DFT-HSE06 predicts that Hg<sub>2</sub>ZnTe<sub>3</sub> (Cc) has a calculated minimum direct band gap of 0.59 eV and a calculated E<sub>g</sub> (with SOC) of 0.30 eV.